Simulation summary

[r2SCAN+U] CaCrO2Br [C2/m]: computed electronic band gap = 2.6 eV